The B step (close-packed, with a triangular microfacet) on the (111) surface of NiSi2 (fluorite structure, unreconstructed, one layer high) was studied in LDA on rescaled PBEsol geometries (remark: the same calculation in r2SCAN+rVV10 missed its lab check; not converged with the slab's thickness or the k-mesh), where its step formation energy per length (extrapolated to an isolated step from terraces 4.4 to 14.3 Å wide) equals 105.1 meV/Å.
Within RPBE on rescaled PBEsol geometries, the close-packed B-type step (triangular microfacet) on the N-terminated (111) surface of TiN (titanium mononitride) (Fm-3m) (single-layer height, without reconstruction) (remark: the same calculation in r2SCAN+rVV10 missed its lab check; a single point with large forces left, so relaxing it would change the energy; may include a rearrangement that the flat terrace's cell can't make; the unreconstructed terrace may be unstable against steps) is found to have a step formation energy per length (extrapolated to an isolated step from terraces 6.0 to 13.8 Å wide) of -205.4 meV/Å.